When CsRb2HgF6 (P21/c) is calculated with r2SCAN shifted to the HSE06 gap, the refractive index at 589 nm (at 54° from c) is 1.66, the refractive index at 589 nm (along b) is 1.71 and the refractive index at 589 nm (at 20° from a) is 1.77.

We ran r2SCAN shifted to the HSE06 gap on Ba3MoO6 (C2/m) and found that its refractive index at 589 nm (along b) is 2.19, its refractive index at 589 nm (at 24° from a) is 2.19 and its refractive index at 589 nm (at 58° from c) is 2.23.

When Ca2YbSbBr3 (P4/mmm) is calculated with r2SCAN+rVV10 shifted to the HSE06 gap, the refractive index at 589 nm (across c) is 2.36 and the refractive index at 589 nm (along c) is 2.64.

We ran r2SCAN+U shifted to the HSE06 gap on Fr2RaU2O7 (I4/mmm) and found that its refractive index at 589 nm (across c) is 1.99 and its refractive index at 589 nm (along c) is 2.04.